Computed values

Within rev-vdW-DF2, Rh(cyclo[CH2CH2CHCHCH2CHCHCH]) adsorbed on Rh(111) precovered with 4.0 N per nm² (1.01 nm² surface supercell) is found to have a Bader charge on the adsorbate (net) of 0.64 e, a change in work function due to adsorption of -1.69 eV and a maximum harmonic vibrational wavenumber of the adsorbate of 3058 cm⁻¹.

Within rev-vdW-DF2, NH$_{2}$NH on Mo(110) precovered with 1.7 ethylbenzene molecules per nm² (1.75 nm² cell, PhEt: ethylbenzene) (remark: the search may have missed a lower arrangement of the layer) is found to have a Bader charge on the adsorbate (net) of -0.54 e, a change in work function due to adsorption of -0.22 eV and a maximum harmonic vibrational wavenumber of the adsorbate of 3325 cm⁻¹.